Computed values

r2SCAN+rVV10//rev-vdW-DF2 gives Mo(CH₂CHCHCH₂)₂(ads) → Mo(CH₂CHCHCH₂)(ads) + CH₂CHCHCH₂(ads) on Mo(110) (remark: the same calculation in rev-vdW-DF2 missed its lab check; the barrier may be too low, as DFT didn't follow the whole path; the barrier may be far too high, as the path may not begin at the reactant's lowest pose) an activation barrier relative to the adsorbed reactant of 1.12 eV.
rev-vdW-DF2 predicts that the reaction Si2H6* → SiH3SiH2* + H* on Ru(0001) precovered with 11.8 Si per nm² (1.02 nm² cell) (remark: this method missed its lab check on clean surfaces' barriers; the layer has a lower arrangement that the search missed) has an activation barrier relative to the adsorbed reactant of 0.20 eV and a transition-state energy referenced to the vapor-phase reactant of -0.19 eV.